Computed values

amorphous InGaZnO4, O atom (bonded to 1 In and 2 Ga; to 2 In and 2 Ga without the defect; 2.25 Å from the defect) at an O vacancy holding one H (charge +1; as H on metal; the missing O was bonded to 1 In and 2 Ga; nearest metals Ga at 1.9 Å, Ga at 2.1 Å, In at 2.3 Å, Zn at 2.8 Å and Zn at 3.1 Å) by DFT-r2SCAN (remark: not checked against measurements; a learned potential made the glass; includes a lasting rearrangement of the glass; without the cell's charged background, about 0.2 eV higher per unit of positive charge; with the core hole its sign may differ) -> ΔE_B(O 1s, initial state) with respect to the pristine-film O average 0.55 eV, O 1s binding energy shift in the initial-state approximation, relative to the same atom without the defect 0.56 eV
gaseous LaHCl2⁺, doublet, cation of: dichlorohydridolanthanum by ωB97X-D3(BJ) -> harmonic wavenumber of normal mode 2 of 6 in order of increasing frequency 76 cm⁻¹, harmonic wavenumber of normal mode 3 of 6 in order of increasing frequency 105 cm⁻¹, harmonic wavenumber of normal mode 4 of 6 in order of increasing frequency 397 cm⁻¹, harmonic wavenumber of normal mode 5 of 6 in order of increasing frequency 398 cm⁻¹, harmonic wavenumber of normal mode 6 of 6 in order of increasing frequency 581 cm⁻¹
tetragonal germanium oxide, molybdenum-for-germanium substitution, charge +2 by DFT-r2SCAN -> q_Bader(O) averaged over 2 atoms 1.8 Å from the defect center -1.11 e, q_Bader(O) averaged over 4 atoms 1.9 Å from the defect center -1.18 e, q_Bader(Ge) averaged over 2 atoms 3.0 Å from the defect center 2.59 e, q_Bader(O) averaged over 2 atoms 3.2 Å from the defect center -1.28 e, q_Bader(O) averaged over 5 atoms 3.4 Å from the defect center -1.27 e
CHCCHO(ads) on Co(0001) by detailed balance with unit sticking on RPBE//rev-vdW-DF2 (remark: the same calculation in rev-vdW-DF2 missed its lab check on binding energies) -> log10(k_d/s⁻¹) for desorption at 200 °C -1.6, log10(k_d/s⁻¹) for desorption at 300 °C 2.0, log10(k_d/s⁻¹) for desorption at 400 °C 4.5
the gas-phase dissociative ionization e⁻ + ZnH(NHtBu) → ZnH⁺ + NHtBu + 2 e⁻ by r2SCAN-D4//ωB97X-D3(BJ) (remark: not checked against measurements) -> thermochemical threshold at 0 K 11.28 eV
HF attack on an In(OH)2(H2O)-OIn(OH)2(H2O) cluster representing In2O3 with In–O bond rupture in aqueous medium, 3 further explicit waters, etchant at 1 mol/L, a path on which the metal first binds the new group by PBE0-D3(BJ)/SMD//B3LYP-D4 (remark: this method missed its lab check; the metal has fewer neighbors than in many solids, so may react far more easily than its film; the metal may hold too few waters; ωB97M-V's barriers on metals are below measured ones; forms with a further bridge, which can be much lower, were left out) -> activation free energy at 25 °C (largest rise from the reactants or any earlier minimum) 46.4 kJ/mol, per-bond log10 TST rate (rate in s⁻¹) for 1 M etchant at T = 25 °C 4.7
amorphous Si3N4 film surface with NH2 and NH site densities of 4.3 and 4.3 nm⁻², respectively, reaction N-H* + MoO2(acac)2 → N-MoO2(acac)* + Hacac (MoO2(acac)2 = bis(acetylacetonato)dioxomolybdenum), 2.33 nm² cell by optB88-vdW//r2SCAN+rVV10 (remark: r2SCAN+rVV10 missed its lab check on barriers; a lower path may exist; its edge-sharing tetrahedra may be unusually reactive; one patch of a glass that a learned potential made; the slab has a lower form) -> barrier height measured from the adsorbed state 0.71 eV, transition-state level, with the zero of energy at the separated reactants -0.65 eV
SiO adsorbed on Mo(111) by rev-vdW-DF2 -> ΔZPVE on adsorption 0.04 eV, net charge of the adsorbed species by Bader analysis -0.84 e, adsorption-induced work function shift Δφ for a surface area of 1.2 nm² per adsorbate 0.29 eV, ω_max of the adsorbate (harmonic) 699 cm⁻¹
a-Al2O3 with an OH site density of 7.2 sites/nm², inhibitor layer of butanal (bound by butanal → C4H8O*), 1.11 nm² cell by ωB97M-V//r2SCAN+rVV10 (remark: r2SCAN+rVV10 missed its lab check on layers' densities and losses; one patch of a glass that a learned potential made; the slab has a lower form; this layer may not form) -> reaction energy per added molecule from 0 to 0.9 per nm² -0.81 eV, reaction energy per added molecule from 0.9 to 1.8 per nm² -0.91 eV, reaction energy per added molecule from 1.8 to 2.7 per nm² -0.47 eV, reaction energy per added molecule from 2.7 to 3.6 per nm² -1.00 eV, reaction energy per added molecule from 3.6 to 4.5 per nm² -1.02 eV, reaction energy per added molecule from 4.5 to 5.4 per nm² 0.60 eV
germanium, platinum at a substitutional site by r2SCAN with HSE06 band edges (remark: an unsure finite-size correction; this method missed its lab check on levels) -> zero-phonon line (ZPL) for hole capture at q = -1 0.48 eV
In-Ga-Zn oxide (amorphous, 1:1:2 metal atomic ratio), O atom (neighbours Ga at 1.85 Å (which has 4 O), In at 2.08 Å (5 O), In at 2.19 Å (4 O); 3.57 Å from the defect) at an O vacancy (charge 0; the missing O was bonded to 1 In, 1 Ga and 2 Zn; nearest metals Zn at 1.6 Å, In at 1.9 Å, Zn at 2.3 Å, Ga at 2.5 Å and Zn at 3.2 Å) by HSE06 on r2SCAN geometries (remark: such values missed their lab check; a learned potential made the glass; it may ionize in a larger cell; includes a lasting rearrangement of the glass) -> ¹⁷O C_Q 4.65 MHz, asymmetry parameter of the nuclear quadrupole interaction 0.57
gallium monoarsenide, vacancy on the arsenic sublattice adjacent to a vacancy on the gallium sublattice, charge +1, spin 1/2, about Cs symmetry, nucleus: Ga with 4 As at 2.44 to 2.50 Å, 5.91 Å from the atom with the most spin, mean of 2 alike by DFT-HSE06 (remark: sensitive to the k-mesh; the isotropic part lacks core polarization) -> smallest-magnitude principal value of the ⁶⁹Ga hyperfine tensor 39.2 MHz, ⁶⁹Ga A-tensor eigenvalue of intermediate magnitude 39.9 MHz, ⁶⁹Ga principal hyperfine coupling constant (largest in magnitude) 60.4 MHz
(10-10) facet of LaCl3, reaction La* + pyridine(g) → La(py)* (py = pyridine) at a top La atom (originally bonded to 8 Cl), 1.96 nm² cell by r2SCAN+rVV10 (remark: not checked against measurements) -> ΔE of ligand uptake -1.29 eV
cubic AlMo3 (Pm-3n, #223), randomly placed Al vacancies, 12.0 per 100 lattice sites, or 48% of the Al sites by DFT-PBEsol -> density ρ 8.94 g/cm^3, ΔV/V_0 vs. the defect-free crystal with equal site count (uncertainty ≥ 0.5 percentage points) -5.2 %
Cu_Mo defect in a free-standing 2H-MoS2 monolayer by r2SCAN+rVV10 (remark: not checked against measurements) -> neutral formation energy relative to fcc Cu and bcc Mo 6.02 eV
the aqueous cleavage of the Ge-H bond of GeH2(GeH3)-H (a cluster model of germanium) by HF2⁻, 3 further explicit waters, etchant at 1 mol/L, direct path with no adduct by ωB97M-V/SMD//B3LYP-D4 (remark: this method missed its lab check) -> G_rel of the reactant complex (RC) at 25 °C, with the infinitely separated reactants set to zero 29.7 kJ/mol, ΔG(separated reactants → TS) at 25 °C for Ge–H rupture accompanied by Ge–F formation and H transfer 132.4 kJ/mol, Gibbs free energy of the product complex relative to the separated reactants at 25 °C 17.7 kJ/mol
the reaction SiFI2* → SiI2* + F* on Ni/Si-terminated NiSi(111) by harmonic transition-state theory on rev-vdW-DF2 (remark: this method missed its lab check on barriers; the surface itself rearranges; a bond is so stretched that an adsorbate may be little more than its pieces; no saddle was found on the path) -> log10(k_rev/s⁻¹) at 300 °C, per site at unit coverages 3.5
cubic boron monoarsenide (F-43m, #216), sodium in an interstitial position, charge +1, no free-carrier scattering, 1e20 defects/cm³ by r2SCAN + T-matrix and Boltzmann transport (remark: this method missed its lab check on dopants that give free carriers) -> mode-averaged phonon-defect scattering rate at 1.5 THz with only the interatomic force constants (IFCs) perturbed 0.12 ns⁻¹, mode-averaged phonon-defect scattering rate at 2 THz with only the interatomic force constants (IFCs) perturbed 0.41 ns⁻¹, mode-averaged phonon-defect scattering rate at 3 THz with only the interatomic force constants (IFCs) perturbed 2.4 ns⁻¹, mode-averaged phonon-defect scattering rate at 4 THz with only the interatomic force constants (IFCs) perturbed 12 ns⁻¹, mode-averaged phonon-defect scattering rate at 6 THz with only the interatomic force constants (IFCs) perturbed 81 ns⁻¹, mode-averaged phonon-defect scattering rate at 8 THz with only the interatomic force constants (IFCs) perturbed 81 ns⁻¹
In adatom on a free-standing GaS monolayer containing a single top-layer S vacancy, where it lands from above by r2SCAN+rVV10 (remark: this method missed its lab check) -> atom height above the monolayer mid-plane 3.78 Å
cubic wolfram (Im-3m, #229), under a constant hydrostatic pressure of 4 GPa, in tension along [100], other stresses relaxed, stress and strain counted from the hydrostatic state by DFT-r2SCAN -> minimum eigenvalue of the acoustic tensor at 12.5% tensile strain 32.2 GPa
slab model of the orthorhombic Pca21 HfO2 (111) surface (free-standing, 5 cation layers), polar axis c, at -1.5% biaxial strain, with 1 × (OH⁻ added on the positive face and H⁺ added on the negative face) per 44 Å² cell by r2SCAN+rVV10 (remark: not checked against measurements) -> cation layer 1 effective coordination number (layers numbered from the +P face) 6.1, cation layer 2 effective coordination number (layers numbered from the +P face) 6.8, cation layer 3 effective coordination number (layers numbered from the +P face) 6.8, cation layer 4 effective coordination number (layers numbered from the +P face) 6.8, cation layer 5 effective coordination number (layers numbered from the +P face) 5.9
the aqueous cleavage of the Si-Si bond of Si(OH)F2-SiH3 (a cluster model of silicon) by F⁻, 3 further explicit waters, etchant at 1 mol/L, associative path by ωB97M-V/SMD//B3LYP-D4 (remark: this method missed its lab check) -> activation free energy at 25 °C (largest rise from the reactants or any earlier minimum) 71.7 kJ/mol, per-bond log10 TST rate (rate in s⁻¹) for 1 M etchant at T = 25 °C 0.2, log k_2 (Eyring, per bond, k_2 in M⁻¹ s⁻¹, 25 °C, infinite dilution) 2.1
Ti(N(CH3)2) adsorbed on Si-terminated C49-TiSi2(021) (axes a < c < b) by RPBE//rev-vdW-DF2 (remark: the same calculation in rev-vdW-DF2 missed its lab check) -> E_form using solid Ti and CH4, NH3 and H2 gases as references 0.74 eV
orthorhombic scandium monosilicide (Cmcm, #63), (130) surface, outer planes as cut: Sc/Si/Si/Sc at depths of 0.0/0.4/1.7/2.1 Å, axes: 4.0 × 9.9 × 3.7 Å by r2SCAN+rVV10//rev-vdW-DF2 (remark: not checked against measurements) -> work function 3.2 eV